* monoclinic MgZn3Se2STe (Cm): PBEsol+D3 hole eff. mass (directional harmonic avg.) 0.280 m_e